First-principles data

Q: What does DFT-r2SCAN give for GaNb2V3 (space group P63/mmc)?
A: The calculated band gap is 0.0 eV.

Q: What does HSE06+D3 give for Br2Lu2Si (space group P-3m1)?
A: The heat of formation is -1.5 eV per atom.

Task: estimate the DFT-r2SCAN result for Sr3YS4 (space group R-3m).
Answer: heat of formation -2.4 eV per atom

Task: estimate the DFT-PBEsol result for MgHg3 (space group Pm-3m).
Answer: ω_log 4.4 meV, London magnetic penetration depth of the defect-free crystal 33 nm, superconducting coherence length in the clean limit 393 nm, superconducting gap anisotropy on the Fermi surface 26 % and λ × mean-squared phonon energy 48 meV²